Simulation summary

crystal  symmetry  method  cell volume per atom [Å^3/atom]
LiAu  P6_3/mmc  PET-OMat-S (machine-learned potential)  19
YSb2  P6/mmm  PET-OMat-S (machine-learned potential)  27